Computed values

Calculations on the tetragonal Th₂NSbO(100) surface (I4̄m2) (8.0 Å film) with SCAN+rVV10 (remark: doubtful: it includes the strain energy of another functional's geometry) yield a specific surface energy of 1.58 J m-2.
With LDA, we obtain for the (11-20) surface of K2Na2HgAs2 (R-3m) (10.6 Å film) (remark: doubtful: it includes the strain energy of another functional's geometry) a specific surface energy of 0.30 J m-2.
With GGA-PBEsol, we obtain for the (010) surface of Au2Cu (Pnma) (6.0 Å film) a specific surface energy of 1.34 J m-2.
With GGA-PBEsol, we obtain for a (112̄0) slab of trigonal WMoCr intermetallic (P3m1) (6.5 Å film) a specific surface energy of 3.41 J m-2.
Calculations on a (100) slab of tetragonal VMoRu intermetallic (P4/nmm) (12.1 Å film) with MACE-MPA-0 (machine-learned potential) yield a specific surface energy of 2.82 J m-2.
Calculations on a (101̄0) slab of hexagonal HfPtGe (hafnium platinum germanide) (P6̄2m) (11.6 Å film) with r2SCAN+SOC (remark: doubtful: it includes the strain energy of another functional's geometry) yield a specific surface energy of 2.22 J m-2.
Calculations on a (100) slab of tetragonal Au₂Zn₂In intermetallic (P4/mbm) (7.8 Å film) with HISS+SOC (remark: doubtful: it includes the strain energy of another functional's geometry) yield a specific surface energy of 0.77 J m-2.
Calculations on the tetragonal KBH₄(100) surface (4.6 Å film) with HISS (remark: doubtful: it includes the strain energy of another functional's geometry) yield a specific surface energy of 0.20 J m-2.
Calculations on a (110) slab of tetragonal Zr₂Pt₂AlBi intermetallic (I4̄2d) (8.9 Å film) with vdW-DF3-opt2 (remark: doubtful: it includes the strain energy of another functional's geometry) yield a specific surface energy of 1.77 J m-2.
Calculations on a (100) slab of monoclinic Y₂Al₃Si₂ (yttrium aluminum silicide) (C2/m) (5.0 Å film) with HSE06 (remark: doubtful: it includes the strain energy of another functional's geometry) yield a specific surface energy of 1.26 J m-2.
Calculations on the monoclinic PbSnSTe(010) surface (Cm) (8.6 Å film) with HISS (remark: doubtful: it includes the strain energy of another functional's geometry) yield a specific surface energy of 0.18 J m-2.
Calculations on the (010) surface of In2Ga2STe5 (Cm) (8.3 Å film) with PET-OMat-S (machine-learned potential) yield a specific surface energy of 0.19 J m-2.
Calculations on a (110) slab of tetragonal Nb₃Au intermetallic (P4/mmm) (9.5 Å film) with GGA-PBEsol yield a specific surface energy of 2.13 J m-2.
With HSE06, we obtain for the rhombohedral ordered PbSe₀.₅Te₀.₅(112̄0) surface (R3m) (6.5 Å film) a specific surface energy of 0.26 J m-2.
Calculations on a (101̄0) slab of hexagonal Mg₃Y₃CuGe₂ (magnesium yttrium copper germanide) (P6̄2m) (12.4 Å film) with r2SCAN+D3(BJ) yield a specific surface energy of 1.52 J m-2.
With MS1, we obtain for a (100) slab of orthorhombic Cu₂SnS₃ (copper tin sulfide) (Cmc2₁) (17.0 Å film) (remark: doubtful: it includes the strain energy of another functional's geometry) a specific surface energy of 0.18 J m-2.